First-principles data

DFT-LDA run on SrCaBiBr (space group No. 160) (remark: doubtful: it includes the strain energy of another functional's geometry) finished: formation energy per atom = -1.5 eV/atom
MACE-MPA-0+D3(BJ) (machine-learned potential) run on K₃NaSe₄O₁₀ (space group No. 6) finished: formation energy per atom = -1.3 eV/atom
DFT (PBEsol) run on ZrMo₂NbN₄ (space group No. 123) finished: formation energy per atom = -0.9 eV/atom
SevenNet-0 (machine-learned potential) run on Hf₂TiN (space group No. 194) finished: formation energy per atom = -0.9 eV/atom
DFT (PBEsol) run on Zn₈S₆SeTe (space group No. 160) finished: formation energy per atom = -0.7 eV/atom
HSE06 hybrid DFT run on Ta₃W₆NbMo₂ (space group No. 71) finished: formation energy per atom = -0.1 eV/atom
PET-OMat-S (machine-learned potential) run on MgLaNi₂Ga₂ (space group No. 164) finished: formation energy per atom = -0.5 eV/atom
r2SCAN+rVV10 run on Sn₂ZrS₃Te₃ (space group No. 156) finished: formation energy per atom = -0.7 eV/atom
HSE06+D3(BJ) run on PdNiTe₄ (space group No. 10) finished: formation energy per atom = -0.4 eV/atom
PET-OMat-S (machine-learned potential) run on In₂Ga₂AsSb₃ (space group No. 6) finished: formation energy per atom = -0.1 eV/atom
optB88-vdW run on LaInS3 (space group Pnma) (remark: doubtful: it includes the strain energy of another functional's geometry) finished: formation energy per atom = -1.6 eV/atom
DFT-LDA run on ScAlPAs (space group No. 115) finished: formation energy per atom = -0.6 eV/atom